Task: estimate the scalar-relativistic r2SCAN result for the Sn + Bi system (two neutral atoms in free space) (lowest electronic state found, interaction energy divided by the bare nuclear Coulomb repulsion) (remark: not checked against measurements; lacks spin-orbit coupling, which matters here).
Answer: screening function at an interatomic distance of 1.2 Å 0.00303, screening function at an interatomic distance of 1.3 Å 0.00213, screening function at an interatomic distance of 1.4 Å 0.00150, screening function at an interatomic distance of 1.5 Å 0.00105, screening function at an interatomic distance of 1.6 Å 0.000728 and screening function at an interatomic distance of 1.8 Å 0.000322

Q: What does scalar-relativistic r2SCAN give for an isolated pair of neutral Si and Bi atoms (lowest electronic state found, the interaction energy over the bare nuclei's repulsion) (remark: not checked against measurements; lacks spin-orbit coupling, which matters here)?
A: The screening function at an interatomic distance of 1 Å is 0.00866, the screening function at an interatomic distance of 1.1 Å is 0.00621, the screening function at an interatomic distance of 1.2 Å is 0.00448, the screening function at an interatomic distance of 1.3 Å is 0.00323, the screening function at an interatomic distance of 1.4 Å is 0.00229 and the screening function at an interatomic distance of 1.5 Å is 0.00157.

Task: estimate the scalar-relativistic r2SCAN result for the Na + V system (two neutral atoms in free space) (lowest electronic state found, interaction energy divided by the bare nuclear Coulomb repulsion) (remark: not checked against measurements).
Answer: screening function at an interatomic distance of 0.45 Å 0.0945, screening function at an interatomic distance of 0.5 Å 0.0760 and screening function at an interatomic distance of 0.6 Å 0.0511

Task: estimate the scalar-relativistic r2SCAN result for the K + Lu system (two neutral atoms in free space) (lowest electronic state found, interaction energy divided by the bare nuclear Coulomb repulsion) (remark: not checked against measurements).
Answer: screening function at an interatomic distance of 2.2 Å 0.000252, screening function at an interatomic distance of 2.4 Å 0.000141, screening function at an interatomic distance of 2.6 Å 6.91e-05, screening function at an interatomic distance of 2.8 Å 2.22e-05, screening function at an interatomic distance of 3 Å -5.27e-06 and screening function at an interatomic distance of 3.25 Å -1.72e-05

Q: What does scalar-relativistic r2SCAN give for the F + In system (two neutral atoms in free space) (lowest electronic state found, interaction energy divided by the bare nuclear Coulomb repulsion) (remark: not checked against measurements)?
A: The screening function at an interatomic distance of 0.2 Å is 0.258, the screening function at an interatomic distance of 0.25 Å is 0.199, the screening function at an interatomic distance of 0.3 Å is 0.156, the screening function at an interatomic distance of 0.35 Å is 0.126, the screening function at an interatomic distance of 0.4 Å is 0.104 and the screening function at an interatomic distance of 0.45 Å is 0.0854.

Task: estimate the scalar-relativistic r2SCAN result for an isolated pair of neutral Tc and Pt atoms (lowest electronic state found, the interaction energy over the bare nuclei's repulsion) (remark: not checked against measurements).
Answer: screening function at an interatomic distance of 0.4 Å 0.0632, screening function at an interatomic distance of 0.45 Å 0.0494, screening function at an interatomic distance of 0.5 Å 0.0390, screening function at an interatomic distance of 0.6 Å 0.0254, screening function at an interatomic distance of 0.7 Å 0.0171 and screening function at an interatomic distance of 0.8 Å 0.0114

Q: What does scalar-relativistic r2SCAN give for an isolated pair of neutral Cl and I atoms (lowest electronic state found, the interaction energy over the bare nuclei's repulsion) (remark: not checked against measurements)?
A: The screening function at an interatomic distance of 2 Å is -0.000166 and the screening function at an interatomic distance of 2.2 Å is -0.000387.

Task: estimate the scalar-relativistic r2SCAN result for the Cr + Sb system (two neutral atoms in free space) (lowest electronic state found, interaction energy divided by the bare nuclear Coulomb repulsion) (remark: not checked against measurements).
Answer: screening function at an interatomic distance of 0.3 Å 0.134, screening function at an interatomic distance of 0.35 Å 0.105, screening function at an interatomic distance of 0.4 Å 0.0844, screening function at an interatomic distance of 0.45 Å 0.0688, screening function at an interatomic distance of 0.5 Å 0.0563 and screening function at an interatomic distance of 0.6 Å 0.0366

Task: estimate the scalar-relativistic r2SCAN result for the Sr + Bi system (two neutral atoms in free space) (lowest electronic state found, interaction energy divided by the bare nuclear Coulomb repulsion) (remark: not checked against measurements).
Answer: screening function at an interatomic distance of 0.35 Å 0.0823, screening function at an interatomic distance of 0.4 Å 0.0649, screening function at an interatomic distance of 0.45 Å 0.0513, screening function at an interatomic distance of 0.5 Å 0.0408, screening function at an interatomic distance of 0.6 Å 0.0270 and screening function at an interatomic distance of 0.7 Å 0.0187

Task: estimate the scalar-relativistic r2SCAN result for the Zr + Nb system (two neutral atoms in free space) (lowest electronic state found, interaction energy divided by the bare nuclear Coulomb repulsion) (remark: not checked against measurements; r2SCAN's free Zr atom has a configuration that isn't the lowest in CCSD(T)).
Answer: screening function at an interatomic distance of 1.6 Å 0.000418, screening function at an interatomic distance of 1.8 Å -6.53e-05 and screening function at an interatomic distance of 2 Å -0.000239

Task: estimate the scalar-relativistic r2SCAN result for the Cu + Y system (two neutral atoms in free space) (lowest electronic state found, interaction energy divided by the bare nuclear Coulomb repulsion) (remark: not checked against measurements).
Answer: screening function at an interatomic distance of 0.6 Å 0.0372, screening function at an interatomic distance of 0.7 Å 0.0237, screening function at an interatomic distance of 0.8 Å 0.0153, screening function at an interatomic distance of 0.9 Å 0.0102, screening function at an interatomic distance of 1 Å 0.00694 and screening function at an interatomic distance of 1.1 Å 0.00477

Task: estimate the scalar-relativistic r2SCAN result for an isolated pair of neutral Xe and La atoms (lowest electronic state found, the interaction energy over the bare nuclei's repulsion) (remark: not checked against measurements; r2SCAN's free La atom has a configuration that isn't the lowest in CCSD(T)).
Answer: screening function at an interatomic distance of 3.25 Å 6.18e-06, screening function at an interatomic distance of 3.5 Å 2.68e-07 and screening function at an interatomic distance of 3.75 Å -1.7e-06